Simulation summary

According to LDA, a CsInBr3(010) slab (P-1) (7.5 Å film) (remark: doubtful: it includes the strain energy of another functional's geometry) has a surface energy σ of 0.14 J m⁻².
At the PBEsol level, the (010) surface of CuAlSSe (Cc) (3.8 Å film) shows a surface energy σ of 0.45 J m⁻².
At the mBEEF level, a Cu2Al(001) slab (Cmcm) (6.4 Å film) (remark: doubtful: it includes the strain energy of another functional's geometry) shows a surface energy σ of 1.28 J m⁻².
According to r²SCAN, a ZnSi2O5(001) slab (Cmcm) (9.7 Å film) has a surface energy σ of 0.70 J m⁻².
According to PET-OMat-S (machine-learned potential), a HfCo4As2(100) slab (P4_2/mnm) (7.0 Å film) has a surface energy σ of 1.73 J m⁻².
According to r²SCAN+SOC, a V2Ir3Al(110) slab (P4/mmm) (3.9 Å film) has a surface energy σ of 2.85 J m⁻².
According to r²SCAN, the (100) surface of RbAgInCl6 (C2) (3.5 Å film) has a surface energy σ of 0.15 J m⁻².
At the HSE06 level, the (110) surface of Rh2Sn (Pnma) (8.4 Å film) (remark: doubtful: it includes the strain energy of another functional's geometry) shows a surface energy σ of 1.80 J m⁻².